DFT-PBE run on CaFe2P2 (I4/mmm), (101) surface, 7.1 Å film (remark: doubtful) finished: electronic density of states near the Fermi level (within about 0.2 eV) = 1.096 states/eV per atom
SevenNet-0 (machine-learned potential) run on LaSn2 (Cmmm, no. 65) finished: E_form = -0.7 eV per atom
DFT-PBEsol run on Co2NiRhAg4Cu8 (P4mm, no. 99) finished: E_form = 0.2 eV per atom
revPBE run on BaNCSI (P21/m, no. 11) finished: calculated E_gap = 3.4 eV
DFT (LDA) run on MoSeTe (P-3m1, no. 164) finished: V/N = 21 Å3/atom
DFT-PBEsol run on barium metatantalate (BaTa2O6) (Pbam, no. 55), (100) slab, 6.1 Å slab finished: E_vac − E_VBM = 5.7 eV
rev-vdW-DF2 run on RuFeCl6 (P-31m, no. 162) finished: a-axis lattice constant = 6.008 angstrom, cell length c = 5.814 angstrom
DFT-PBE run on TiAu2(001) surface (I4/mmm, no. 139), 12.7 Å slab finished: electronic density of states near the Fermi level (within about 0.2 eV) = 0.961 states/eV per atom, spin polarization P close to the Fermi level = 27.80 %, largest local magnetic moment (spin contribution) = 0.546 Bohr magnetons
rSCAN run on diamond cubic Si (Fd-3m), (111) surface, 12.6 Å film, hydrogen-capped finished: electron affinity χ = 3.8 eV
DFT-PBEsol run on ordered In0.5Ga0.5P0.5As0.5(11-20) surface (P3m1, no. 156), 6.2 Å slab finished: calculated E_g (direct) = 1.380 eV
DFT-PBEsol run on Sn2GeSeTe2 (P3m1, no. 156), In substituting for Sn (next to 6 Te), doped with 12.5% indium finished: calculated energy gap between occupied and unoccupied states = 0.000 eV
PET-MAD-S 1.6 (machine-learned potential) run on NbWS2Se2 (P-6m2, no. 187), neutral S-on-Se antisite, 24-atom cell, μ_i = μ_i(pure element) (remark: doubtful: it includes the strain energy of another functional's geometry) finished: ΔE_f = -0.6 eV
DFT-PBE run on CsCrAs2Te7 (C2, no. 5) (remark: doubtful: the run may have ended in a false, metastable or unconverged electronic or spin state) finished: E_form = 0.0 eV per atom
DFT-PBE run on ordered Hf0.5Zr0.5Se2(11-20) surface (R-3m, no. 166), 5.0 Å slab finished: electronic density of states near the Fermi level (within about 0.2 eV) = 0.147 states/eV per atom
DFT-PBE run on hafnium diselenide (HfSe2), sheet finished: electron affinity χ = 4.9 eV
revPBE+D3(BJ) run on Cs2SnI6 (Fm-3m), (111) surface, 7.0 Å film finished: calculated E_g (direct) = 0.461 eV